First-principles data

At the DFT (LDA) level, hexagonal ReMoTe$_4$ in P$\bar{6}$m2, hexagonal shows a DOS near E$_F$ (about ±0.2 eV) of 0.650 states/eV per atom.
At the LDA+SOC level, tetragonal NaAs in P4/mmm, tetragonal shows a DOS near E$_F$ (about ±0.2 eV) of 0.327 states/eV per atom and a Fermi velocity averaged over the Fermi surface of 10.14 10⁵ m/s.
At the PW91 level, cubic Co$_3$Fe in Pm$\bar{3}$m, cubic shows a DOS near E$_F$ (about ±0.2 eV) of 1.011 states/eV per atom, a Fermi velocity averaged over the Fermi surface of 3.202 10⁵ m/s, a spin polarization near E$_F$ of -70.05 % and a maximum site-projected spin moment of 2.679 μB.
At the optB88-vdW level, rhombohedral Ge$_2$C$_3$ in R3m, rhombohedral (biaxially strained by -2% in the (0001) plane) shows a DOS near E$_F$ (about ±0.2 eV) of 0.148 states/eV per atom.
According to DFT (LDA), ZrTiGe2 in R-3m (+0.8% uniaxial strain along [0001]) has a DOS near E$_F$ (about ±0.2 eV) of 0.291 states/eV per atom.
At the DFT-PBE level, tetragonal TaIrCo$_2$ in P4/mmm, tetragonal shows a DOS near E$_F$ (about ±0.2 eV) of 0.769 states/eV per atom and a Fermi velocity averaged over the Fermi surface of 3.201 10⁵ m/s.
According to DFT-PBE, rutile MoO$_2$ ([001] axis strained by +3.6%, remaining dimensions unchanged) (remark: doubtful) has a DOS near E$_F$ (about ±0.2 eV) of 0.236 states/eV per atom and a spin polarization near E$_F$ of 89.38 %.
At the PBE+D3(BJ) level, ScNbN2I2 in P-6m2 shows a DOS near E$_F$ (about ±0.2 eV) of 0.613 states/eV per atom.
According to DFT-PBE, tetragonal WMoGeSi$_3$ in P4mm, tetragonal (+2% biaxial strain in (001), no Poisson relaxation) has a DOS near E$_F$ (about ±0.2 eV) of 0.115 states/eV per atom.
At the DFT-r2SCAN level, orthorhombic NbTiSi$_2$ in Cmmm, orthorhombic shows a DOS near E$_F$ (about ±0.2 eV) of 0.493 states/eV per atom.
According to DFT-PBEsol, trigonal NbMoN$_2$ in P$\bar{3}$m1, trigonal (under +3% shear between [1$\bar{1}$00] and [0001]) has a DOS near E$_F$ (about ±0.2 eV) of 0.387 states/eV per atom, a ΔE vs. the undeformed cell of 8.045 meV/atom and a shear stress τ of 8.476 GPa.
At the LAK level, Ta2Nb2WP5 in R-3m shows a DOS near E$_F$ (about ±0.2 eV) of 0.667 states/eV per atom.
At the PBE+D3 level, AlBNSb in R3m shows a DOS near E$_F$ (about ±0.2 eV) of 0.145 states/eV per atom.
According to rev-vdW-DF2, monoclinic Zr$_2$WVN$_4$ in Cm, monoclinic has a DOS near E$_F$ (about ±0.2 eV) of 0.419 states/eV per atom.
At the DFT-PBE level, Ca3SiGe5 in R3 shows a DOS near E$_F$ (about ±0.2 eV) of 0.129 states/eV per atom.
According to LAK, rhombohedral HfMoCN in R3m, rhombohedral has a DOS near E$_F$ (about ±0.2 eV) of 0.489 states/eV per atom.